Simulation summary

CdSrOSe [P6$_{3}$mc, #186] by r²SCAN+rVV10 -> enthalpy of formation -1.9 eV per atom